DFT results

Q: What does DFT (PBEsol) give for Ba$_2$O$_6$SnTi [P4/mmm, no. 123] (-1.2% (001) biaxial strain)?
A: The theoretical electronic band gap is 1.89 eV.